First-principles data

CaLa2Au (R-3m) by optB88-vdW (remark: doubtful: it includes the strain energy of another functional's geometry) => formation energy -0.29 eV per atom
Na3AgAu2F6 (C2/m) by PET-MAD-S 1.6 (machine-learned potential) => formation energy -1.98 eV per atom
Au3In (P63/mmc) by MS-PBEl (remark: doubtful: it includes the strain energy of another functional's geometry) => formation energy -0.14 eV per atom
rubidium thallium lead chloride RbTlPb$_2$Cl$_6$ (#146) by DFT-LDA => formation energy -1.41 eV per atom